Simulation summary

* hydroxylated (001) surface of anatase TiO₂ with 4.7 terminal OH groups per nm², N atom (bonded to 2 C and Si, and to Ti of the surface) of intact adsorbed SiMe2(NMe2)2, coverage = 0.78/nm2: PBEsol ΔSCF on r²SCAN+rVV10 geometries (remark: its lab check passed, but had no case like this; the real surface's full reconstruction is left out; at best metastable, as a reacted form is lower) N 1s binding energy (referenced to the vacuum level of the adsorbate-free surface, calibrated to one measured line) 404.11 eV
* wurtzite ZnO with Be on 8.33% of the cation sites, (0001) film at -3% biaxial strain, one quasi-random Zn44Be4O48 cell, uniform polarization reversal through the layered hexagonal structure: HSE06 on r²SCAN+rVV10 geometries calculated band gap Eg (at the transition state) 2.8 eV
* InAs (indium arsenide), Nb replacing In (NbIn), q = +1, S = 1/2, n_def = 1 × 10²⁰ cm⁻³, no scattering by free electrons or holes: HSE06 (partly with r²SCAN force constants) + T-matrix and Boltzmann transport (remark: the same calculation in r2SCAN missed its lab check on dopants that give free carriers; leaves out scattering by the defect's spin or reorientation; from a small supercell, whose images affect the defect strongly) lattice thermal conductivity at 300 K with defect scattering from the mass difference only 26.5 W m-1 K-1
* monoclinic hafnium oxide, pair made of Ti replacing Hf and F replacing O (TiHf–FO), charge -1, spin 1, on the O site with 3 Hf at a mean 2.08 Å, about C1 symmetry, nucleus: O with 3 Hf at 2.10 to 2.19 Å and 1 Ti at 2.23 Å, 2.23 Å from the atom with the most spin: PBEsol on HSE06 geometries (remark: the sign means little, as η is near 1) ¹⁷O quadrupolar coupling constant CQ 0.33 MHz
* amorphous In-Ga-Zn oxide (In:Ga:Zn = 2:1:3), O atom (bonded to 2 In and 2 Zn; 3.57 Å from the defect) at an O vacancy (charge 0; the missing O was bonded to 3 In; nearest metals In at 1.9 Å, In at 2.0 Å, In at 2.6 Å, Ga at 2.7 Å and Ga at 3.2 Å): r²SCAN (remark: such values missed their lab check; a learned potential made the glass) NQCC C_Q for ¹⁷O -1.84 MHz, EFG asymmetry parameter η 0.56
* O vacancy near the amorphous La₂O₃/amorphous SiO₂ interface, 1.5 Å into the amorphous La2O3 from interface 2, total charge +1, reaction: H in the O vacancy → the vacancy + H on a nearby anion: HSE06 + transition-state theory with a kT/h prefactor (remark: one path at one site in one model; a lower spin state wasn't relaxed; not checked against measurements) log₁₀ of the forward reaction rate (s⁻¹) including zero-point energy at 125 °C -19.9, log₁₀ of the forward reaction rate (s⁻¹) including zero-point energy at 400 °C -6.3, log10 of the reverse-reaction rate per second with zero-point vibrational energy correction, 125 °C 7.6, log10 of the reverse-reaction rate per second with zero-point vibrational energy correction, 400 °C 10.0
* ordinary near-interfacial Si-Si bond in atomistic model 3 of SiO₂ on a Si(001) substrate, 1.6 Å into the Si from interface 1, total charge 0, reaction: Si-Si + H2S → Si-SH + H-Si: HSE (remark: one path at one site in one model; an end point may not be fully relaxed; more than one step, with one saddle converged; not checked against measurements) relative energy of the transition state (zero: separated neutral site and H₂S gas molecule) 3.16 eV
* O_i near the a-SiO₂/a-InGaZnO₄ interface, 1.8 Å into the amorphous InGaZnO4 from interface 1, bonded to 1 In + 1 Si + 1 Zn at charge +2, bonded to 1 In + 1 Si + 1 Zn at charge -2: HSE (remark: one site in one model; the defect moves or rebonds away from this site; its depth differs with its charge) total spin magnetisation in charge state -2 0.00 μB, shortest bond length of the O atom, to Si, charge state -2 1.598 Å, IAO-based partial atomic charge on O at total charge -2 -1.01 e
* amorphous In-Zn oxide (In:Zn = 5:1), Zn atom (bonded to 5 O; 3.54 Å from the defect) at interstitial H (charge -1; as H on metal; nearest metals In at 1.9 Å, In at 1.9 Å, In at 3.2 Å, In at 3.2 Å and In at 3.5 Å): LAK on r²SCAN geometries (remark: such values missed their lab check; a learned potential made the glass; usually not the lowest form at this charge; includes a lasting rearrangement of the glass) ⁶⁷Zn quadrupole coupling C_Q (eQV_zz/h) -25.2 MHz
* (0001) face of beta-Si₃N₄ carrying 6.0 NH₂ sites and 6.0 NH sites per nm², band of the bend of NH bonded to Ru and Si (mixed with the bend of CH bonded to two C and Ru; the higher in wavenumber of 2 such; one mode per cell) at the reacting site after the step N-H* + Ru(EtCp)(dmpd) → N-Ru(EtCp)* + Hdmpd (dmpd = 2,4-dimethylpentadienyl), cell area 1.5 nm²: r²SCAN+rVV10 (remark: such values missed their lab check in r2SCAN+rVV10; the product may have lower forms) harmonic vibrational wavenumber ν̃ 1029 cm^-1
* bixbyite yttrium oxide, Ti replacing Y (TiY), 6-fold O-coordinated Y site, mean distance 2.28 Å, total magnetic moment 0 μB for q = +1 and 1 μB for q = 0: HISS (remark: such barriers missed their lab check, and real ones can be far lower) classical barrier for electron capture at charge state +1 (configuration-coordinate diagram) 0.27 eV, Marcus barrier for conduction-band electron capture by the +1 charge state 0.26 eV
* Si(GeH₃)₃-H + CH3CO3H + HF in water, oxidation at the Si-H bond (cluster model of SiGe), 3 additional explicit water molecules, 1 M preassociated etchant, single-step oxidation: r²SCAN-D4/SMD//B3LYP-D4 (remark: this method missed its lab check) reactant-complex free energy at 25 °C, referenced to the free reactants 20.6 kJ/mol, free energy barrier from the separated reactants at 25 °C for forming Si–O and H–O bonds and breaking Si–H and O–O bonds with transfer of 4 H 87.0 kJ/mol, Gibbs free energy of the product complex relative to the separated reactants at 25 °C -377.4 kJ/mol
* bare W(110), surface W atom (bonded to H and 10 W, and to Si of the adsorbate; 0.1 Å above the adsorbate-free surface's top heavy atom; one of 3 alike) beside reacted SiH2 (split into Si (on W) and 2 × H (on W)), coverage 0.88 per nm²: RPBE ΔSCF on r²SCAN+rVV10 geometries (remark: its lab check passed, but had no case like this; other products may be lower) W 4f7/2 BE (vs. EF, one-point calibration to experiment) 31.30 eV, W 4f7/2 chemical shift referenced to the substrate's own W 4f7/2 line -0.09 eV
* α-cristobalite SiO2(101) with 4.9 single silanols per nm², reaction O-SiH2(NEt2)* + H2O2 → O-SiH2(OOH)* + HNEt2 (co-reactant's ligand exchange; following O-H* + SiH2(NEt2)2 → O-SiH2(NEt2)* + HNEt2; the grafted Si is bonded to one O of the surface), 1.63 nm² cell: r²SCAN+rVV10 vacuum-referenced highest occupied level of the unreacted slab -6.24 eV, vacuum-referenced LUMO level of the slab prior to the reaction -1.05 eV
* cleavage of the Ge–O bond by H₃PO₄ in water for the GeH(SiH₃)₂-OH cluster model of SiGe, 3 additional explicit H₂O, etchant at 1 mol L⁻¹, associative reaction path: r²SCAN-D4/SMD//B3LYP-D4 (remark: this method missed its lab check) ΔG‡ at 25 °C (maximum rise in G from the reactants or any prior minimum) 39.3 kJ/mol, log10 k (Eyring, per bond, k in s⁻¹, 25 °C, 1 M etchant) 5.9
* hexagonal AlN (aluminum nitride) (space group P6₃mc), interstitial Be at the core of the pure screw threading dislocation with b = [0001], [0001] Burgers vector, [0001] line, energetically preferred core among those found, defect–defect distance along the line 10.0 Å: HSE06 on r²SCAN geometries (remark: the same calculation in r2SCAN missed its lab check in Si; the core shifts or is rebuilt, so it depends on the defects' spacing) binding energy to the dislocation (positive = attractive) at a Fermi level 1.8 eV above the VBM 4.00 eV, binding energy to the dislocation (positive = attractive) at a Fermi level 3.94 eV above the VBM 7.39 eV